Sr2Fe2OSe2F2 [I4/mmm], at 4 GPa | rVV10 | net spin moment 0.79 μ_B/atom